Computed values

PBE gives ordered Ta0.5Nb0.5C in P-6m2 a mean density of states in a window of roughly ±0.4 eV centred on EF of 0.726 states/eV per atom.

r2SCAN+D3(BJ) gives NbMo3S8 in Imm2 ((010)-plane biaxial strain: +1.6%) (remark: doubtful) a mean density of states in a window of roughly ±0.4 eV centred on EF of 0.222 states/eV per atom.

PBE predicts that HfTi5N6 in P-6m2 has a mean density of states in a window of roughly ±0.4 eV centred on EF of 0.374 states/eV per atom.

r2SCAN+rVV10 predicts that CoPt3Ni4Si8 in Cm has a mean density of states in a window of roughly ±0.4 eV centred on EF of 0.269 states/eV per atom.

PBE gives ordered Ta0.5Nb0.5O2 in P2_1/c ((100)-plane biaxial strain: +3.6%) a mean density of states in a window of roughly ±0.4 eV centred on EF of 0.412 states/eV per atom.

PBEsol gives Fe7O8 in R-3m a mean density of states in a window of roughly ±0.4 eV centred on EF of 0.760 states/eV per atom, a degree of spin polarisation around EF of -16.97 % and a largest atomic spin magnetic moment of 3.584 Bohr magnetons.

PBE predicts that Ta3Nb4Ru7 in P4mm has a mean density of states in a window of roughly ±0.4 eV centred on EF of 0.910 states/eV per atom.

LDA predicts that NiSe2 in Pa-3 ((111)-plane biaxial strain: -1.5%) has a mean density of states in a window of roughly ±0.4 eV centred on EF of 0.586 states/eV per atom.

PBEsol gives FePt2Ni9 in P4/mmm a mean density of states in a window of roughly ±0.4 eV centred on EF of 1.275 states/eV per atom, a degree of spin polarisation around EF of -57.26 % and a largest atomic spin magnetic moment of 2.921 Bohr magnetons.

r2SCAN gives WCrO6 in I4/mmm (at 7.5 GPa) (remark: doubtful) a mean density of states in a window of roughly ±0.4 eV centred on EF of 0.309 states/eV per atom.

LDA+U gives Li3Os3PdO8 in R-3m (remark: doubtful: differences from other cells or methods may come from unequal k-meshes, smearings or other settings) a mean density of states in a window of roughly ±0.4 eV centred on EF of 0.621 states/eV per atom, a degree of spin polarisation around EF of -11.88 % and a largest atomic spin magnetic moment of 0.943 Bohr magnetons.

r2SCAN predicts that InAgO in C2/m has a mean density of states in a window of roughly ±0.4 eV centred on EF of 0.169 states/eV per atom.

PBE predicts that Hf3Ta2Se8Te2 in P3m1 has a mean density of states in a window of roughly ±0.4 eV centred on EF of 0.370 states/eV per atom.

r2SCAN predicts that Mn2Fe3Ni7 in Fmmm (remark: doubtful: it relaxed to a cell whose proportions differ from the given one's by over 8%) has a mean density of states in a window of roughly ±0.4 eV centred on EF of 0.590 states/eV per atom, a degree of spin polarisation around EF of -52.15 % and a largest atomic spin magnetic moment of 3.570 Bohr magnetons.

rev-vdW-DF2 gives Ge3SnS8 in P-4m2 (on the lattice of Hf3SnS8) a mean density of states in a window of roughly ±0.4 eV centred on EF of 0.410 states/eV per atom.

rSCAN predicts that Rh6B2Sn5 in P-62m has a mean density of states in a window of roughly ±0.4 eV centred on EF of 0.283 states/eV per atom.

r2SCAN predicts that TaWMoP3 in P-6m2 (ordered P-6m2 structure with 14% unlike-atom pairs) has a mean density of states in a window of roughly ±0.4 eV centred on EF of 0.401 states/eV per atom and a relative energy E_rel (reference: P3m1 ordering) of -1.032 meV per atom.

PBEsol predicts that Ga3Al3N5P in Cm ((001)-plane biaxial strain: -1.5%) (remark: doubtful) has a mean density of states in a window of roughly ±0.4 eV centred on EF of 0.023 states/eV per atom.

PBE predicts that NiNb2Se6 in P42/mnm has a mean density of states in a window of roughly ±0.4 eV centred on EF of 0.610 states/eV per atom.

rev-vdW-DF2 predicts that In6Sb5N in P31m ((0001)-plane biaxial strain: -2.4%) has a mean density of states in a window of roughly ±0.4 eV centred on EF of 0.121 states/eV per atom.

PBE predicts that VNb2TaO8 in P2/m (-2% uniaxial strain along [100]) (remark: doubtful) has a mean density of states in a window of roughly ±0.4 eV centred on EF of 0.583 states/eV per atom, a largest atomic spin magnetic moment of 0.149 Bohr magnetons and a total energy per atom referenced to zero strain of 1.974 meV per atom.

PBEsol gives Cu5FeSe6 in P3m1 ((0001)-plane biaxial strain: +3%) a mean density of states in a window of roughly ±0.4 eV centred on EF of 0.614 states/eV per atom, a degree of spin polarisation around EF of -33.16 %, a largest atomic spin magnetic moment of 2.516 Bohr magnetons and a half-trace of the in-plane stress tensor (compression negative) of 3.010 GPa.

rev-vdW-DF2 predicts that Ta5AlC6 in Pmmm has a mean density of states in a window of roughly ±0.4 eV centred on EF of 0.279 states/eV per atom.

PBE gives Na2LiSe3 in Cmcm (on the lattice of Na2LiS3) a mean density of states in a window of roughly ±0.4 eV centred on EF of 0.278 states/eV per atom.